Computed values

According to r2SCAN meta-GGA, Sr2CuFeO3S (space group P4/nmm, tetragonal) has a shear modulus of 55 GPa and a Young's modulus of 141 GPa. At the r2SCAN+rVV10 level, Ba4SiAs4 (space group P-43n, cubic) shows a net moment of 0.00 μB/atom. According to PBEsol, with HSE06's band energies, delafossite AgAlO2 (space group R-3m, rhombohedral) has an acoustic phonons' share of the electrons' resistance, to the nearest 5% of 20 %, a momentum relaxation time of electrons of 41 fs, an electron mobility from full matrix elements, along the best axis of 240 cm²/(V s), a size of the Seebeck coefficient with 10¹⁸ electrons per cm³, by that model of 390 μV/K, an electrons' density-of-states mass on HSE06's bands of 0.65 mₑ and an electron mobility in the basal plane, where the crystal is tetragonal, trigonal or hexagonal of 81 cm²/(V s). At the r2SCAN+U level, stranskiite (CuZn2(AsO4)2) shows a calculated least direct gap of 1.84 eV. According to r2SCAN meta-GGA, the strontium cobalt oxide Sr2CoO3 (space group Immm, orthorhombic) has a density of 5.44 g/cm³, an energy above competing phases of 6 meV/atom, a cohesive energy of 5.19 eV/atom and a states at Fermi level of 0.16 per eV per atom. According to Boltzmann equation in r2SCAN, with Si's mass set to 72.6, BaSiO3 (space group R-3m) (temperature: 300, mass of: Si, mass: 72.6) has a share of the lattice thermal conductivity that is tunnelling between modes at 300 K by the Boltzmann equation in r2SCAN, with one element's mass changed of 14.56 %, a share of the heat-carrying phonons' scattering that is by four-phonon collisions at 300 K by the Boltzmann equation in r2SCAN, with one element's mass changed of 7.0 %, a free path beyond which half of the heat is carried at 300 K by the Boltzmann equation in r2SCAN, with one element's mass changed of 21.6 nm, a lattice thermal conductivity along a at 300 K by the Boltzmann equation in r2SCAN, with one element's mass changed of 2.91 W/(m K), a lattice thermal conductivity along b at 300 K by the Boltzmann equation in r2SCAN, with one element's mass changed of 2.91 W/(m K) and a lattice thermal conductivity along c at 300 K by the Boltzmann equation in r2SCAN, with one element's mass changed of 4.05 W/(m K). At the HSE06 hybrid DFT level, MgTa2O6 (space group Pnma) shows an electronic permittivity of 4.26, a lowest optical vibration at Γ of 26 cm⁻¹ and a highest vibration at Γ, with the longitudinal shift of 989 cm⁻¹. According to r2SCAN meta-GGA, wolframite-type ScNbO4 has a net moment of 0.00 μB/atom. At the r2SCAN meta-GGA level, the Ir-In compound IrIn5 (space group Pmma, orthorhombic) shows a net moment of 0.00 μB/atom. According to r2SCAN meta-GGA, the (11-20) face of zirconium tin nitride Zr5Sn3N (space group P63/mcm, hexagonal) has a work function of 4.45 eV. At the r2SCAN meta-GGA level, the (01-12) face of Co-Al compound Co2Al3 (space group P-3m1, trigonal) shows a work function of 4.66 eV. At the r2SCAN meta-GGA level, the (041) face of thorium aluminum silicide ThAl4Si2 (space group Cmmm, orthorhombic) shows a surface energy of 0.99 J/m2. At the r2SCAN+rVV10 level, the mercury tin arsenide HgSnAs2 (space group I-42d, tetragonal) shows a bulk modulus of 58 GPa. According to r2SCAN+rVV10, the lithium beryllium gallium selenide LiBe2GaSe4 (space group I-42m, tetragonal) has a density of 4.35 g/cm³, an energy above competing phases of 38 meV/atom and a cohesive energy of 3.86 eV/atom. According to r2SCAN meta-GGA, Hf2ZrC3 (space group P-3m1) has a calculated band gap of 0.00 eV. According to r2SCAN meta-GGA, the (10-1) face of barium gold tantalum oxide Ba2AuTaO6 (space group P21/m, monoclinic) has an ionization energy of 3.22 eV.